DFT results

Compound  System  Theory  Remark  Rh Bader charge (ground state) [e]  Bader atomic charge q(Rh) in the core-hole final state, hole charge counted [e]  max–min spread in initial-state Rh 3d5/2 chemical shifts among like atoms [eV]
bare Rh(111)  surface Rh atom (bonded to 9 Rh, and to In of the adsorbate; level with the adsorbate-free surface's top heavy atom; one of 3 alike) beside reacted InMe3 (split into CH3In (on Rh) and 2 × CH3 (on Rh)), coverage 1.01 per nm²  r2SCAN on r2SCAN+rVV10 geometries  other products may be lower  -0.19  -0.28  0.09